First-principles data

vuagnatite (CaAlSiO4(OH)) | DFT-r2SCAN | elastic constant C44 83.2 GPa | elastic constant C55 95.7 GPa | elastic constant C66 78.0 GPa